{"compound": "ScPdZnIn", "space_group": "F-43m", "method": "r2SCAN", "occupation n_5s per In atom": 1.2, "occupied In 5s band center relative to the Fermi level [eV]": -6.41, "occupation n_5p per In atom": 2.9, "occupied In 5p band center relative to the Fermi level [eV]": -2.99}
{"compound": "cubic Ba₂AlNpS₆", "space_group": "Fm3̄m", "method": "r2SCAN", "minimum aluminum–sulfur bond distance d_min [angstrom]": 2.39, "minimum neptunium–sulfur bond distance d_min [angstrom]": 2.57, "minimum barium–sulfur bond distance d_min [angstrom]": 3.51}
{"compound": "tetragonal InSn₂I₅", "space_group": "I4/mcm", "method": "r2SCAN+rVV10", "modulus of rigidity [GPa]": 9.6, "modulus of elasticity [GPa]": 24.1, "ν": 0.25, "crystal density [g/cm^3]": 5.60, "bulk modulus of elasticity [GPa]": 16.3, "universal elastic anisotropy (AU)": 0.49}
{"compound": "monoclinic YAcW₂N₆", "space_group": "C2/c", "method": "r2SCAN shifted to the HSE06 gap", "refractive index at 589 nm in a direction 30° from the a axis": 2.59, "index of refraction for b-polarized light (589 nm)": 2.66, "refractive index at 46° from [001] at a wavelength of 589 nm": 2.75}
{"compound": "hexagonal WFeB₄", "space_group": "P6̄m2", "method": "r2SCAN", "volume per atom [Å^3/atom]": 8.7}
{"compound": "cubic Rb₂FeNpO₆", "space_group": "Fm3̄m", "method": "HSE06", "theoretical band-gap energy [eV]": 2.42}
{"compound": "orthorhombic BaGa₂Si₂", "space_group": "Cmcm", "method": "r2SCAN", "average Ba Bader charge [e]": 1.29, "average Ga Bader charge [e]": -0.09, "average Si Bader charge [e]": -0.56}
{"compound": "orthorhombic Rb₃OsO₅", "space_group": "Cmcm", "method": "r2SCAN", "effective electron mass in the c direction [m₀]": 2.2, "electron effective mass along a [m₀]": 2.2, "conduction-band effective mass along b [m₀]": 8.9}